PBEsol on HSE06 geometries predicts that an N vacancy with added 2 F (charge +1; 1.1 Å into the GaN from the interface at the Ga face (0001) of GaN; nearest its centre are F at 0.9 Å, F at 1.4 Å and Ga at 1.9 Å) in a stack of Al<sub>2</sub>O<sub>3</sub>/GaN(0001) stack (remark: atoms' shifts narrowly missed their lab check; one small model of the interface; the glass has partly ordered; includes a wider rearrangement of the stack) has an initial-state O 1s binding-energy shift caused by the defect (one atom 3.4 Å from the defect's centre) of -0.35 eV, an initial-state N 1s binding-energy shift caused by the defect (one atom 3.5 Å from the defect's centre) of 0.45 eV, an initial-state N 1s binding-energy shift caused by the defect (one atom 3.6 Å from the defect's centre) of 0.33 eV, an initial-state Al 2p binding-energy shift caused by the defect (one atom 3.7 Å from the defect's centre) of 0.11 eV, an initial-state N 1s binding-energy shift caused by the defect (one atom 3.8 Å from the defect's centre) of 0.32 eV and an initial-state O 1s binding-energy shift caused by the defect (one atom 3.9 Å from the defect's centre) of 0.07 eV.